{"compound": "HgAu4P10", "space_group": "R3m, No. 160", "method": "r²SCAN", "field gradient Vzz (Hg) [×10²¹ V/m²]": -10.1, "field gradient's asymmetry (Hg)": 0.00, "quadrupole coupling size (Hg) [MHz]": 94.9, "highest NQR line (Hg) [MHz]": 47.4}
{"compound": "Sn2AuCa8", "space_group": "C2/m, No. 12", "method": "r²SCAN", "field gradient Vzz (Au) [×10²¹ V/m²]": -5.29, "field gradient's asymmetry (Au)": 0.19, "quadrupole coupling size (Au) [MHz]": 70.0, "highest NQR line (Au) [MHz]": 35.2}
{"compound": "Pt3Y5", "space_group": "P63/mcm, No. 193", "method": "r²SCAN", "field gradient Vzz (Pt) [×10²¹ V/m²]": 9.34, "field gradient's asymmetry (Pt)": 0.24}
{"compound": "Zr4Ni3Pt", "space_group": "Pmm2", "method": "r²SCAN", "field gradient Vzz (Pt) [×10²¹ V/m²]": 32.8, "field gradient's asymmetry (Pt)": 0.42}